Calculated properties

When rhombohedral Y7FeCl12 [R-3, #148] is calculated with r2SCAN+rVV10, the net spin moment is 0.00 μB per atom.